Simulation summary

| compound | space group | system | method | remark | result |
|---|---|---|---|---|---|
| Ba6Re2N6O | #148 | +0.8% isotropic strain within the (0001) plane | SOGGA | - | density of states within about 0.4 eV of the Fermi level 0.550 states/eV per atom; largest spin moment on one atom 0.000 μB |
| W2Co4CuNi | #129 | cell parameters taken from W2Rh4CuNi | r²SCAN | - | density of states within about 0.4 eV of the Fermi level 1.046 states/eV per atom; spin polarisation near the Fermi level -26.34 %; largest spin moment on one atom 1.721 μB |
| MgHfZnCd | #8 | - | vdW-DF-cx | - | density of states within about 0.4 eV of the Fermi level 0.414 states/eV per atom |
| Fe2Te | #12 | - | PBEsol | doubtful | density of states within about 0.4 eV of the Fermi level 0.906 states/eV per atom |
| Fe8Au | #71 | FM state | HSE06 | - | density of states within about 0.4 eV of the Fermi level 0.396 states/eV per atom; spin polarisation near the Fermi level -48.46 %; largest spin moment on one atom 3.102 μB |
| NiAuCu2In8 | #139 | - | HSE06 | doubtful | density of states within about 0.4 eV of the Fermi level 0.326 states/eV per atom |
| C18H12AuS12 | #2 | - | r²SCAN+SOC | - | density of states within about 0.4 eV of the Fermi level 0.122 states/eV per atom |
| NbW3Se7Te | #156 | ε_[1-100] = +3%, uniaxial | rVV10 | - | density of states within about 0.4 eV of the Fermi level 0.266 states/eV per atom; energy relative to the unstrained cell 7.043 meV/atom; uniaxial stress, positive in tension 3.582 GPa |